Formula  Symmetry  lab value  Method  Remark  Optical anisotropy Δn  n
zircon ScVO₄  -  -  r2SCAN, of the electrons alone, at long wavelengths  -  0.188  2.160
wolframite-type InTaO₄  -  -  HSE06, of the electrons alone, at long wavelengths  -  0.075  2.058
Nd3FeO6  Cmc21  -  HSE06, on the structure from r2SCAN, of the electrons alone, at long wavelengths  -  0.040  2.006
alpha-MoO3  Pnma  refractive index 2.3  r2SCAN, of the electrons alone, at long wavelengths  -  0.370  2.227
GaNb3O9  Pmc21  -  r2SCAN, of the electrons alone, at long wavelengths  -  0.183  2.261
monoclinic Mg₄Mo₂O₉  C2/c, monoclinic  -  HSE06, on the structure from r2SCAN, of the electrons alone, at long wavelengths  -  0.095  2.029
Ca4TbO(BO3)3  Cm  -  r2SCAN, of the electrons alone, at long wavelengths  -  0.036  1.741
trigonal ZrW₂O₈  P3̄m1, trigonal  -  r2SCAN, of the electrons alone, at long wavelengths  relaxed again to a c axis 7% shorter than its try's  0.133  1.930